First-principles data

Within optB86b-vdW, neutral O in an interstitial position in Rh$_{3}$PtGa$_{2}$ [P2/m, monoclinic] (24-atom cell, chemical potentials of the pure elements) (remark: doubtful: it includes the strain energy of another functional's geometry) is found to have a formation enthalpy of 0.68 eV.
Within AM05, a neutral Au vacancy (site 3 of 4) in CaAu4Al8Si [P4mm] (28-atom cell, from the pure elements) (remark: doubtful: it includes the strain energy of another functional's geometry) is found to have a formation enthalpy of 2.99 eV.
A neutral N vacancy (site 5 of 6) in HfTi$_{4}$NbN$_{6}$ [P3m1, trigonal] (48-atom cell, chemical potentials of the pure elements) was studied in r²SCAN+SOC (remark: doubtful: it includes the strain energy of another functional's geometry), where its formation enthalpy equals 2.21 eV.
Within PET-OMat-S (machine-learned potential), a neutral Ni vacancy (site 4 of 4) in Fe2Ni9Zn [P4/mmm] (48-atom cell, from the pure elements) is found to have a formation enthalpy of 1.55 eV.
A neutral As-on-Sb antisite (site 1 of 2) in In7PAs4Sb2 [P1] (28-atom cell, from the pure elements) was studied in r²SCAN+SOC (remark: doubtful: it includes the strain energy of another functional's geometry), where its formation enthalpy equals -0.34 eV.
Within rev-vdW-DF2, a neutral Sn vacancy (next to 6 S) in HfSn$_{3}$S$_{6}$Se$_{2}$ [Pm, monoclinic] (24-atom cell, chemical potentials of the pure elements) is found to have a formation enthalpy of 3.04 eV.
Neutral F in an interstitial position in Li$_{3}$TaSSe$_{3}$ [R3m, rhombohedral] (32-atom cell, chemical potentials of the pure elements) was studied in DFT-PBEsol, where its formation enthalpy equals -2.02 eV.
A neutral Zn-on-Zr antisite defect in ScZrZn$_{2}$ [P4/mmm, tetragonal] (32-atom cell, chemical potentials of the pure elements) was studied in DFT (LDA) (remark: doubtful: it includes the strain energy of another functional's geometry), where its formation enthalpy equals 0.90 eV.